{"compound": "monoclinic YMg3Rh intermetallic", "space_group": "P21/m", "method": "r²SCAN", "400–700 nm absorption cross section per volume of a sphere in water in the small-particle limit [μm²/μm³]": 22, "700–1350 nm absorption cross section per volume of a sphere in water in the small-particle limit [μm²/μm³]": 4.4}
{"compound": "anticotunnite magnesium silicide", "method": "r²SCAN", "400–700 nm absorption cross section per volume of a sphere in water in the small-particle limit [μm²/μm³]": 6.2, "700–1350 nm absorption cross section per volume of a sphere in water in the small-particle limit [μm²/μm³]": 1.4}
{"compound": "trigonal BaLaMg2Sn2 intermetallic", "space_group": "P-3m1", "method": "r²SCAN", "400–700 nm absorption cross section per volume of a sphere in water in the small-particle limit [μm²/μm³]": 15, "700–1350 nm absorption cross section per volume of a sphere in water in the small-particle limit [μm²/μm³]": 5.8}
{"compound": "rhombohedral SrMgAu4Al2 intermetallic", "space_group": "R-3m", "method": "r²SCAN", "400–700 nm absorption cross section per volume of a sphere in water in the small-particle limit [μm²/μm³]": 18, "700–1350 nm absorption cross section per volume of a sphere in water in the small-particle limit [μm²/μm³]": 2.5}